Computed values

| compound | space group | case | method | remark | result |
|---|---|---|---|---|---|
| ZnO | P63mc | wurtzite structure, under a constant hydrostatic tension of 2 GPa, in tension along [2-1-10], other stresses relaxed, stress and strain counted from the hydrostatic state | RPBE | - | σ<sub>true</sub> at 26.2% tensile strain 17.1 GPa |
| a-LaAlO<sub>3</sub> | - | reaction Al-O + H2S → Al-SH + H-O of one molecule with one Al-O bond, one scissile bond (1.73 Å, chosen for a low TS), attacked Al center bound to 4 O, leaving-group O to 2 Al and 1 La at 114° and 138° to the scissile bond | transition-state theory on r²SCAN+rVV10 | not checked against measurements; a learned potential made the glass; other bonds change too; may be several orders of magnitude too high; the search is unsure in glasses with a metal; the attacked bond doesn't fully break; includes a lasting rearrangement of the glass; no tunnelling or back reaction | log10 of the rate in s⁻¹, normalized per bond, at the equilibrium gas loading for 1 bar and 25 °C -14.7 |